tetragonal Cd2ZnSe2Te (space group I-4m2) | r2SCAN meta-GGA | formation energy: -0.69 eV per atom
orthorhombic Li5AuCu4 (space group Cmmm) | MS-B86bl | formation energy: -0.13 eV per atom
monoclinic Ba3MoSe6 (space group C2/m) | DFT-LDA (remark: doubtful: it includes the strain energy of another functional's geometry) | formation energy: -1.16 eV per atom
Sc4ZrCu (space group P4/mmm) | r2SCAN meta-GGA | formation energy: -0.07 eV per atom
hexagonal LiTaSe2 (space group P-6m2) | PET-OMat-S+D3(BJ) (machine-learned potential) | formation energy: -0.97 eV per atom
orthorhombic WV3C4 (space group Pmm2) | TM | formation energy: -0.16 eV per atom
cubic Ca2AlNbO6 (space group Fm-3m) | r2SCAN meta-GGA | formation energy: -3.24 eV per atom
chalcopyrite magnesium germanium phosphide | DFT-LDA | formation energy: -0.27 eV per atom